Simulation summary

compound, space group, case, functional, remark, result
YAG (YAG), No. 230, zinc substituting for yttrium, DFT-r2SCAN, -, "d_min(Zn–O), q = 0 2.06 Å; off-centre displacement of the Zn atom at charge 0 0.55 Å"
ferroelectric lithium tantalate, -, zinc substituting for lithium, DFT-r2SCAN, this charge state isn't settled, "d_min(Zn–O), q = 0 1.97 Å; off-centre displacement of the Zn atom at charge 0 0.10 Å"
zircon-type hafnium silicate, -, zinc substituting for hafnium, DFT-HSE06, this charge state isn't settled, "d_min(Zn–O), q = -2 2.12 Å; off-centre displacement of the Zn atom at charge -2 0.00 Å"
ordered Hf0.5Zr0.5O2, No. 2, "interstitial zinc, ordered alloy", DFT-HSE06, -, "d_min(Zn–O), q = +2 1.92 Å; d_min(Zn–O), q = 0 1.91 Å"
anatase titanium dioxide, -, interstitial zinc, DFT-HSE06, -, "d_min(Zn–O), q = +2 1.95 Å"